Relaxed structures from a DFT study of interstitial O at the As core of the perfect 60° dislocation in GaAs (F-43m)

They can include metastable forms and reference structures, such as a clean host or a free molecule. Learned potentials proposed many of the starting structures, and made any amorphous part.

The defect in the dipole's cell (As288Ga288O), relaxed in r2SCAN:
577
Lattice="18.9511 -19.7375 -0.8986 22.6495 19.7375 0.508 0 0 16.0337" pbc="T T T"
As 24.83 -0.431 -0.215
As 23.025 -3.709 0.022
Ga 18.361 -2.879 0.015
Ga 25.332 -2.87 0.02
Ga 23.189 -6.172 0.146
As 16.12 -3.753 0.099
As 20.631 -16.86 0.195
Ga 23.005 -16.023 0.194
As 23.185 -13.56 0.226
Ga 25.55 -12.769 0.249
As 25.607 -10.28 0.23
Ga 20.931 -9.453 0.217
As 20.88 -6.992 0.164
As 27.96 -6.924 0.212
Ga 16.28 -6.198 0.22
As 30.341 -3.438 0.185
Ga 16.118 -16.033 0.254
As 16.276 -13.579 0.314
Ga 18.579 -12.74 0.255
As 18.626 -10.284 0.259
Ga 27.953 -9.441 0.281
Ga 30.301 -5.99 0.284
Ga 11.72 -2.927 0.262
Ga 14.072 -9.488 0.374
As 14.022 -7.061 0.377
As 11.786 -10.285 0.497
Ga 32.872 -2.739 0.496
Ga 9.515 -6.269 0.594
As 7.199 -6.993 0.699
As 9.517 -3.834 0.68
As 40.413 -0.435 0.652
As 33.509 -0.317 0.726
Ga 35.911 0.446 0.675
As 36.462 2.87 0.826
Ga 5.156 -2.858 0.856
Ga 34.443 7.042 0.949
As 5.714 -0.437 1.04
Ga 1.171 0.446 1.039
Ga 32.137 3.967 1.003
Ga 8.133 0.391 1.069
As 8.831 2.769 1.114
As 32.131 6.359 1.053
As 29.901 3.115 1.152
Ga 27.575 7.097 1.242
Ga 29.837 10.32 1.151
As 11.326 6 1.274
As 13.662 9.441 1.289
As 27.542 9.523 1.251
Ga 25.324 13.59 1.33
Ga 11.394 3.464 1.351
Ga 25.462 3.752 1.416
As 18.421 6.158 1.43
As 25.328 6.201 1.355
Ga 13.664 6.923 1.356
Ga 20.724 6.989 1.415
As 20.674 9.448 1.382
Ga 16.005 10.271 1.36
Ga 22.976 10.284 1.35
As 23.023 12.741 1.374
As 16.063 12.758 1.358
Ga 18.419 13.558 1.396
As 25.493 16.044 1.402
As 16.307 2.842 1.535
As 23.228 2.867 1.521
Ga 18.601 3.7 1.533
As 18.615 16.021 1.453
Ga 20.982 16.865 1.459
Ga 16.776 0.417 1.738
Ga 23.636 0.427 1.75
As 14.568 -0.565 1.787
As 21.379 -0.435 1.779
As 28.276 -0.357 1.78
As 19.533 -3.714 2.039
Ga 21.812 -2.877 1.999
Ga 30.276 0.896 2.046
As 26.61 -3.657 2.067
Ga 14.991 -2.977 2.123
Ga 28.957 -2.768 2.125
As 17.195 -16.882 2.244
Ga 19.526 -16.02 2.208
Ga 22.037 -12.733 2.232
As 22.094 -10.268 2.224
Ga 24.426 -9.456 2.225
As 17.426 -7.01 2.228
As 24.393 -6.98 2.165
Ga 19.708 -6.171 2.161
Ga 26.721 -6.136 2.192
As 19.708 -13.562 2.251
Ga 15.179 -12.73 2.332
As 29.122 -10.324 2.303
Ga 17.486 -9.458 2.267
As 31.477 -6.891 2.317
As 12.746 -3.772 2.32
As 15.202 -10.293 2.361
Ga 12.859 -6.218 2.364
Ga 10.637 -9.499 2.514
Ga 33.853 -6.122 2.458
As 34.014 -3.64 2.503
As 10.612 -7.088 2.569
Ga 36.443 -2.862 2.564
Ga 6.08 -6.198 2.733
As 36.968 -0.431 2.667
Ga 39.34 0.422 2.664
As 6.169 -3.765 2.827
Ga 8.46 -3.05 2.769
Ga 32.57 0.725 2.77
Ga 35.459 3.788 2.849
As 35.539 6.214 2.93
As 2.271 -0.413 3.023
As 33.17 3.084 2.974
As 9.088 -0.702 3.051
Ga 4.647 0.44 3.054
As 5.198 2.864 3.087
Ga 7.644 3.62 3.132
Ga 30.999 7.125 3.078
As 30.969 9.532 3.132
Ga 28.768 3.913 3.171
As 7.761 6.108 3.159
As 28.722 6.324 3.228
Ga 10.142 6.888 3.256
As 24.121 9.464 3.345
Ga 12.491 10.319 3.273
Ga 26.4 10.315 3.271
As 26.432 12.752 3.313
As 12.712 2.728 3.394
As 26.606 2.919 3.425
As 14.895 6.13 3.387
As 21.895 6.166 3.423
Ga 17.221 6.975 3.42
Ga 24.172 7.014 3.363
As 17.186 9.448 3.374
Ga 19.513 10.268 3.386
As 19.571 12.733 3.397
Ga 21.896 13.568 3.388
As 22.092 16.026 3.449
Ga 24.423 16.893 3.425
Ga 15.029 3.655 3.488
Ga 22.065 3.711 3.514
Ga 13.201 0.289 3.594
As 19.795 2.862 3.56
Ga 27.053 0.501 3.735
As 17.939 -0.44 3.786
As 24.83 -0.428 3.795
Ga 20.197 0.419 3.757
As 23.024 -3.707 4.03
Ga 18.363 -2.877 4.027
Ga 25.331 -2.867 4.029
As 16.129 -3.765 4.14
As 20.639 -16.859 4.2
Ga 23.015 -16.025 4.198
As 23.188 -13.56 4.233
As 25.609 -10.28 4.238
Ga 20.929 -9.45 4.225
As 20.878 -6.989 4.172
As 27.961 -6.925 4.22
Ga 16.278 -6.205 4.24
Ga 23.188 -6.171 4.154
As 30.341 -3.439 4.194
Ga 16.116 -16.033 4.259
As 16.275 -13.578 4.319
Ga 25.552 -12.769 4.26
Ga 18.577 -12.736 4.261
As 18.624 -10.28 4.266
Ga 27.956 -9.443 4.289
Ga 30.302 -5.991 4.292
Ga 14.062 -9.461 4.366
As 14.004 -7.028 4.356
Ga 11.652 -3.01 4.388
As 11.153 -0.641 4.396
As 11.781 -10.273 4.495
Ga 32.871 -2.742 4.502
Ga 9.469 -6.358 4.609
As 7.161 -7.043 4.715
As 9.475 -3.972 4.716
As 40.424 -0.434 4.654
As 33.505 -0.319 4.731
Ga 35.905 0.445 4.678
As 36.46 2.869 4.831
Ga 5.167 -2.852 4.861
Ga 1.192 0.444 5.033
Ga 8.149 0.36 5.048
Ga 32.137 3.971 5.009
Ga 34.441 7.052 4.952
As 5.725 -0.441 5.051
As 8.829 2.757 5.142
As 32.132 6.364 5.058
As 29.902 3.117 5.159
Ga 27.566 7.082 5.25
Ga 29.815 10.284 5.161
Ga 11.369 3.467 5.343
As 11.324 6.008 5.287
As 13.662 9.447 5.299
As 27.525 9.502 5.26
Ga 25.33 13.593 5.335
Ga 25.46 3.746 5.426
As 18.418 6.157 5.438
As 25.32 6.192 5.363
Ga 13.66 6.931 5.365
Ga 20.723 6.988 5.423
As 20.675 9.448 5.389
Ga 16.005 10.275 5.369
Ga 22.978 10.285 5.357
As 23.029 12.742 5.38
As 16.063 12.761 5.367
Ga 18.42 13.56 5.404
As 25.502 16.044 5.408
As 16.278 2.845 5.53
As 23.227 2.862 5.532
Ga 18.581 3.695 5.536
As 18.617 16.024 5.459
Ga 20.985 16.868 5.463
As 14.464 -0.521 5.678
Ga 16.702 0.405 5.734
As 21.381 -0.439 5.796
As 28.278 -0.355 5.787
Ga 23.637 0.424 5.763
Ga 21.812 -2.88 6.011
As 19.532 -3.715 6.052
As 26.612 -3.656 6.073
Ga 14.941 -2.923 6.109
Ga 28.958 -2.766 6.134
Ga 30.277 0.898 6.053
As 17.192 -16.881 6.248
Ga 19.523 -16.018 6.208
Ga 22.035 -12.73 6.236
As 22.093 -10.267 6.229
Ga 24.425 -9.455 6.232
As 17.426 -7.014 6.242
As 24.394 -6.979 6.172
Ga 19.706 -6.171 6.17
Ga 26.722 -6.136 6.2
As 19.706 -13.561 6.255
Ga 15.177 -12.725 6.332
As 29.121 -10.321 6.315
Ga 17.484 -9.462 6.278
As 31.477 -6.889 6.326
As 15.196 -10.287 6.354
Ga 12.869 -6.273 6.392
As 12.756 -3.859 6.365
Ga 10.636 -9.521 6.528
Ga 33.852 -6.12 6.466
As 34.012 -3.638 6.512
As 10.611 -7.12 6.581
Ga 36.44 -2.862 6.568
Ga 6.067 -6.208 6.743
As 36.961 -0.43 6.67
Ga 39.33 0.424 6.657
As 6.155 -3.775 6.839
Ga 8.453 -3.086 6.768
Ga 32.572 0.725 6.778
Ga 35.46 3.79 6.854
As 35.537 6.216 6.933
As 2.265 -0.414 7.029
Ga 4.644 0.438 7.047
As 33.171 3.085 6.98
As 9.052 -0.723 7.096
As 5.195 2.863 7.097
Ga 7.638 3.621 7.141
Ga 30.996 7.114 7.088
As 30.964 9.517 7.141
Ga 28.768 3.907 7.181
As 7.76 6.108 7.172
As 28.718 6.316 7.236
Ga 10.139 6.892 7.267
Ga 12.49 10.321 7.283
Ga 26.393 10.307 7.28
As 26.421 12.743 7.323
As 12.684 2.717 7.393
As 26.606 2.913 7.434
As 14.887 6.126 7.394
As 21.889 6.161 7.432
Ga 17.215 6.97 7.428
Ga 24.167 7.008 7.372
As 17.183 9.444 7.381
As 24.114 9.458 7.354
Ga 19.511 10.266 7.393
As 19.57 12.731 7.403
Ga 21.896 13.566 7.393
Ga 24.42 16.892 7.425
Ga 15.005 3.647 7.49
Ga 22.055 3.706 7.52
As 22.09 16.024 7.453
Ga 13.156 0.268 7.561
As 19.781 2.859 7.562
Ga 27.057 0.497 7.744
As 17.904 -0.441 7.779
As 24.834 -0.433 7.804
Ga 20.171 0.415 7.759
As 23.028 -3.71 8.038
Ga 18.346 -2.876 8.032
Ga 25.335 -2.871 8.037
As 16.103 -3.745 8.125
As 20.627 -16.861 8.201
Ga 23 -16.016 8.196
As 23.183 -13.555 8.238
As 25.607 -10.279 8.247
Ga 20.929 -9.453 8.233
As 20.879 -6.993 8.18
As 27.961 -6.923 8.228
Ga 16.269 -6.192 8.243
Ga 23.189 -6.174 8.162
As 30.343 -3.438 8.202
Ga 16.117 -16.031 8.266
As 16.273 -13.575 8.324
Ga 25.548 -12.767 8.268
Ga 18.577 -12.742 8.269
As 18.625 -10.286 8.274
Ga 27.953 -9.44 8.3
Ga 30.302 -5.988 8.301
Ga 14.071 -9.495 8.379
As 14.018 -7.073 8.373
Ga 11.64 -3.037 8.384
As 11.127 -0.672 8.435
As 11.785 -10.294 8.506
Ga 32.871 -2.737 8.513
Ga 9.463 -6.384 8.614
As 40.394 -0.435 8.649
As 7.153 -7.058 8.721
As 9.465 -3.999 8.722
As 33.509 -0.316 8.741
Ga 35.911 0.449 8.689
As 36.46 2.873 8.839
Ga 5.142 -2.862 8.863
Ga 1.144 0.449 9.014
Ga 32.138 3.963 9.018
Ga 34.443 7.036 8.962
As 5.68 -0.447 9.065
Ga 8.103 0.346 9.063
As 32.131 6.354 9.067
As 8.808 2.741 9.156
As 29.903 3.108 9.167
Ga 29.809 10.271 9.167
Ga 11.346 3.455 9.345
As 11.318 6 9.299
Ga 27.562 7.074 9.258
As 13.659 9.444 9.308
As 27.518 9.494 9.268
Ga 25.318 13.584 9.342
Ga 25.456 3.741 9.432
As 18.411 6.151 9.445
As 25.316 6.187 9.371
Ga 13.655 6.926 9.374
Ga 20.717 6.982 9.431
As 20.669 9.443 9.397
Ga 16.003 10.272 9.377
Ga 22.971 10.279 9.365
As 23.018 12.736 9.388
As 16.061 12.758 9.374
Ga 18.417 13.557 9.41
As 25.483 16.036 9.415
As 16.266 2.838 9.534
As 23.221 2.859 9.537
Ga 18.572 3.688 9.543
As 18.61 16.021 9.464
Ga 20.974 16.864 9.463
As 14.426 -0.529 9.693
Ga 16.68 0.395 9.739
As 21.375 -0.441 9.793
As 28.28 -0.361 9.798
Ga 23.632 0.42 9.765
As 19.533 -3.717 10.049
Ga 21.811 -2.882 10.013
As 26.613 -3.659 10.083
Ga 14.946 -2.925 10.121
Ga 28.96 -2.77 10.143
Ga 30.279 0.892 10.067
Ga 19.525 -16.024 10.218
Ga 22.034 -12.734 10.246
As 22.093 -10.27 10.239
Ga 24.424 -9.455 10.241
As 17.426 -7.015 10.24
As 24.394 -6.98 10.181
Ga 19.707 -6.173 10.176
Ga 26.722 -6.138 10.208
As 17.192 -16.881 10.257
As 19.706 -13.566 10.265
Ga 15.18 -12.735 10.347
As 29.121 -10.324 10.322
Ga 17.485 -9.464 10.283
As 31.478 -6.89 10.334
As 12.769 -3.9 10.343
As 15.201 -10.299 10.372
Ga 12.873 -6.313 10.394
Ga 10.636 -9.544 10.535
Ga 33.853 -6.121 10.475
As 34.016 -3.639 10.519
As 10.609 -7.145 10.584
Ga 36.444 -2.861 10.579
Ga 6.054 -6.229 10.747
As 36.969 -0.43 10.681
Ga 39.341 0.423 10.675
As 6.12 -3.797 10.844
Ga 8.416 -3.132 10.752
Ga 32.575 0.724 10.789
Ga 35.46 3.787 10.867
As 35.537 6.213 10.948
As 2.183 -0.415 11.014
Ga 4.516 0.462 10.994
As 33.171 3.083 10.992
As 5.168 2.864 11.094
Ga 7.619 3.619 11.144
Ga 30.994 7.105 11.096
As 30.961 9.507 11.147
As 8.891 -0.748 11.152
Ga 28.767 3.901 11.187
As 7.754 6.106 11.18
As 28.716 6.309 11.243
Ga 10.136 6.886 11.279
Ga 12.489 10.32 11.293
Ga 26.386 10.298 11.288
As 26.408 12.733 11.331
As 12.675 2.742 11.427
As 26.603 2.911 11.44
As 14.883 6.124 11.406
As 21.886 6.158 11.44
Ga 17.213 6.967 11.437
Ga 24.164 7.003 11.38
As 17.18 9.441 11.391
As 24.107 9.452 11.362
Ga 19.506 10.262 11.402
As 19.562 12.727 11.412
Ga 21.886 13.561 11.401
Ga 24.392 16.884 11.425
Ga 15.017 3.648 11.505
Ga 22.054 3.703 11.527
As 22.069 16.019 11.459
Ga 13.252 0.354 11.63
As 19.78 2.857 11.569
As 17.916 -0.446 11.772
As 24.83 -0.434 11.808
Ga 20.18 0.414 11.76
Ga 27.053 0.495 11.75
As 23.024 -3.711 12.045
Ga 18.364 -2.879 12.035
Ga 25.332 -2.872 12.044
As 16.129 -3.763 12.114
As 20.629 -16.86 12.217
Ga 23.001 -16.024 12.21
As 23.183 -13.56 12.25
Ga 20.929 -9.454 12.242
As 20.879 -6.993 12.188
As 27.961 -6.925 12.237
Ga 16.28 -6.207 12.247
Ga 23.188 -6.174 12.169
As 30.344 -3.44 12.212
As 11.149 -0.842 12.197
Ga 16.118 -16.036 12.278
As 16.275 -13.581 12.337
Ga 25.547 -12.766 12.275
Ga 18.578 -12.742 12.278
As 18.624 -10.286 12.282
As 25.607 -10.278 12.255
Ga 27.955 -9.442 12.306
Ga 30.303 -5.991 12.309
Ga 14.072 -9.497 12.394
As 14.022 -7.072 12.387
Ga 11.647 -3.225 12.382
As 11.783 -10.287 12.524
Ga 32.876 -2.742 12.521
Ga 9.456 -6.435 12.616
As 7.139 -7.075 12.728
As 9.433 -4.05 12.701
As 40.411 -0.434 12.674
Ga 35.913 0.443 12.699
As 33.511 -0.319 12.751
As 36.461 2.869 12.85
Ga 5.099 -2.879 12.859
As 5.478 -0.44 13.006
Ga 7.784 0.385 13.018
Ga 32.137 3.966 13.029
Ga 34.442 7.041 12.976
Ga 1.17 0.447 13.056
As 32.13 6.358 13.079
As 8.76 2.694 13.152
As 29.9 3.114 13.178
Ga 29.804 10.256 13.173
As 11.323 5.997 13.31
Ga 27.561 7.068 13.265
As 13.662 9.445 13.317
As 27.513 9.487 13.276
Ga 11.36 3.44 13.429
Ga 25.456 3.739 13.44
As 25.314 6.183 13.379
Ga 13.655 6.926 13.39
Ga 20.718 6.982 13.441
As 20.666 9.44 13.406
Ga 16.003 10.274 13.388
Ga 22.968 10.275 13.375
As 23.009 12.731 13.397
As 16.063 12.761 13.384
Ga 18.418 13.56 13.421
Ga 25.306 13.577 13.351
As 25.449 16.027 13.419
As 16.277 2.84 13.549
As 23.222 2.858 13.544
As 18.413 6.151 13.454
As 18.614 16.023 13.477
Ga 20.98 16.867 13.481
Ga 18.581 3.691 13.553
As 14.483 -0.53 13.709
Ga 16.728 0.406 13.736
As 21.378 -0.442 13.799
As 28.276 -0.357 13.805
Ga 23.634 0.42 13.773
Ga 21.812 -2.882 14.023
As 19.533 -3.717 14.061
As 26.61 -3.657 14.09
Ga 14.99 -2.934 14.095
Ga 28.957 -2.768 14.15
Ga 30.277 0.895 14.072
Ga 19.525 -16.022 14.233
As 22.093 -10.27 14.248
Ga 24.424 -9.455 14.25
As 24.392 -6.98 14.189
Ga 19.709 -6.173 14.185
Ga 26.721 -6.137 14.217
As 17.193 -16.882 14.27
As 19.706 -13.564 14.276
Ga 22.035 -12.735 14.256
As 29.121 -10.322 14.332
Ga 17.487 -9.465 14.294
As 17.429 -7.017 14.251
As 31.478 -6.891 14.344
Ga 15.18 -12.733 14.358
As 15.201 -10.296 14.387
Ga 12.883 -6.318 14.415
As 12.814 -3.896 14.361
Ga 33.853 -6.121 14.484
As 34.016 -3.639 14.531
Ga 10.636 -9.524 14.555
As 10.613 -7.116 14.607
Ga 36.444 -2.862 14.59
As 10.78 -0.011 14.553
Ga 8.377 -3.206 14.721
As 36.969 -0.431 14.694
Ga 39.34 0.422 14.69
Ga 6.041 -6.243 14.754
As 6.081 -3.815 14.84
Ga 32.573 0.723 14.796
Ga 35.46 3.786 14.876
As 8.587 -0.781 14.983
As 33.171 3.083 15
As 35.539 6.211 14.957
As 2.234 -0.416 15.061
Ga 4.593 0.452 15.093
As 5.178 2.865 15.114
Ga 7.619 3.621 15.145
Ga 30.996 7.116 15.108
Ga 28.766 3.909 15.199
As 7.757 6.108 15.183
As 30.965 9.521 15.159
As 28.718 6.319 15.254
Ga 10.138 6.892 15.279
Ga 12.49 10.32 15.299
Ga 26.386 10.293 15.298
As 26.399 12.726 15.339
As 14.881 6.095 15.412
As 21.889 6.159 15.449
Ga 17.21 6.956 15.447
Ga 24.166 7.004 15.389
As 17.179 9.434 15.398
As 24.108 9.451 15.371
Ga 19.506 10.26 15.412
As 19.565 12.726 15.422
Ga 21.89 13.562 15.414
As 12.723 2.594 15.482
As 26.604 2.915 15.45
Ga 15.021 3.609 15.539
Ga 22.06 3.705 15.535
As 22.08 16.021 15.476
Ga 24.407 16.888 15.452
As 19.788 2.859 15.578
O 11.805 -1.01 15.76
As 17.926 -0.443 15.786
Ga 13.419 0.154 15.79
Ga 20.189 0.417 15.768
Ga 27.053 0.498 15.76
